Compound & Symmetry & Case & Theory & Remark & Shortest Ta–Ta bond length at peak stress among bonds present in the unstrained crystal [Å] & max. Ta-Ta interatomic distance at max. stress (zero-strain neighbor list) [Å] \\
\hline
Ta & Im-3m & under a constant hydrostatic pressure of 4 GPa, in shear on (112) along [-1-11], other stresses relaxed, stress and strain counted from the hydrostatic state & r²SCAN & past the first instability in r2SCAN & 2.74 & 3.61 \\